Zr4Co2FeNiIn2 (Amm2) | DFT (PBEsol) | Fe–neighbour distance averaged over the 9 closest atoms: 2.672 Å